Compound & Case & Functional & Remark & Result \\
\hline
clean TiN(100) & C atom (bonded to 3 H and Al) of intact adsorbed AlMeCl2, surface coverage 0.86 nm⁻² & r2SCAN+rVV10 & - & shortest bond length C-H 1.09 Å; longest bond length C-H 1.10 Å; bond length C-Al 1.95 Å; height above the adsorbate-free surface's top heavy atom 3.0 Å \\
α-cristobalite SiO2(101) with 4.9 single silanols per nm² & C atom (in C6H20N4Ta; bonded to 3 H and N; one of 6 alike) of the adsorbed product of the step O-Ta(NMe2)4* + NH3 → O-Ta(NH2)(NMe2)3* + HNMe2 (earlier: Ta(NMe2)5 binds at O-H and loses NMe2 as HNMe2), coverage 0.61 per nm² & r2SCAN+rVV10 & the product may have lower forms & shortest bond length C-H 1.09 Å; longest bond length C-H 1.10 Å; bond length C-N 1.45 Å; height above the adsorbate-free surface's top heavy atom 4.5 Å \\
fluorinated monoclinic HfO2(-111), with 18.3 F per nm² & C atom (bonded to 3 H, and to Hf of the surface) of intact adsorbed AlMe3, coverage 0.76 per nm² & r2SCAN+rVV10 & the surface is metastable, as it has a lower form; partly dissociated, with a bond stretched by over 18%; at best metastable, as a reacted form is lower; a bond of the surface opens & shortest bond length C-H 1.09 Å; longest bond length C-H 1.10 Å; bond length C-Hf (to the surface) 2.31 Å; height above the adsorbate-free surface's top heavy atom 0.1 Å \\
bare Ge(100) in the p(2×2) buckled-dimer reconstruction & C atom (in C4H10N; bonded to 2 H, N and C; one of 2 alike) of the adsorbed product of the step SiH2(NEt2)2 → SiH2(NEt2)* + NEt2*, surface coverage 0.78 nm⁻² & r2SCAN+rVV10 & the product may have lower forms & shortest bond length C-H 1.09 Å; longest bond length C-H 1.10 Å; bond length C-N 1.46 Å; bond length C-C 1.53 Å; height above the adsorbate-free surface's top heavy atom 1.7 Å \\